Calculated properties

- magnesium cadmium tin oxide MgCdSnO3 in #99: DFT-LDA (remark: doubtful: it includes the strain energy of another functional's geometry) E_form -1.45 eV/atom
- B2 NiMn in #221, under 10 GPa: DFT (PBEsol) magnetic moment 2.14 μB/atom
- Ca2ZrTiO6 in Pmm2: DFT (PBEsol) E_form -3.25 eV/atom
- barium magnesium bromide Ba2MgBr6 in #164: DFT (PBE) E_form -1.96 eV/atom
- ZrS2, sheet, +3% biaxial strain in its plane: GFN1-xTB (tight binding) lowest zone-center optical phonon frequency (negative if imaginary) 76.81 cm⁻¹
- Bi3Te2Se in P3m1: PET-MAD-S 1.6+D3(BJ) (machine-learned potential) E_form -0.28 eV/atom
- SiO2 (silicon dioxide) in #5: DFT (PBE) lattice constant a 7.664 Å, length of lattice vector b 12.06 Å, cell parameter along the c axis 4.963 Å, crystallographic density Dx 1.900 g/cm3, mean NN distance 1.627 Å, β (conventional cell) 113.7 ° [lab value: SiO2 (hexagonal): density 2650 kg/m³ (298 K)]
- Ruddlesden–Popper GTOS: PBE+U magnetic moment 0.00 μB/atom
- ordered Sc0.5In0.25Al0.25N in #10, uniaxial strain ε = +1.5% along [001]: MACE-MPA-0 (machine-learned potential) E(ε) − E(0) 2.505 meV/atom, uniaxial tensile stress (negative in compression) 4.800 GPa
- ordered Cd0.25Zn0.25Hg0.5Te in #111, +3% strain along [001], no Poisson relaxation: DFT (PBEsol) E(ε) − E(0) 4.703 meV/atom, uniaxial tensile stress (negative in compression) 1.667 GPa
- TaS2, sheet, on the lattice of TaSe2: DFT (PBE) density of states within about 0.2 eV of the Fermi energy 0.571 states/eV per atom
- scandium tantalum carbide ScTaC2 in #166: DFT (PBE) density of states within about 0.4 eV of the Fermi energy 0.156 states/eV per atom